DFT results

| Compound | Case | Method | WBI of the Si–Si bond to the leaving group | Charge of the central Si in Knizia's intrinsic atomic orbital scheme [e] | IAO atomic charge on the departing Si atom [e] |
|---|---|---|---|---|---|
| third transition state in the aqueous oxidation of the Si-Si bond of Si(OH)3-SiH2CH3 (a cluster model of carbon-doped silicon) by peracetic acid | 3 further explicit waters, etchant at 1 mol/L, multistep oxidation; at this point: Si-O forms, Si-Si breaks, O-O breaks and H transfer | ωB97M-V/SMD//B3LYP-D4 | 0.70 | 1.57 | 0.58 |